Simulation summary

PBEsol ΔSCF on r2SCAN+rVV10 geometries run on bare α-Al2O3(0001), surface Al atom (bonded to 3 O, and to S of the adsorbate; 0.3 Å above the adsorbate-free surface's top heavy atom) beside intact adsorbed MeSH, coverage 0.73 per nm² (remark: its lab check passed, but had no case like this) finished: Al 2p3/2 chemical shift referenced to the substrate's own Al 2p3/2 line = -0.17 eV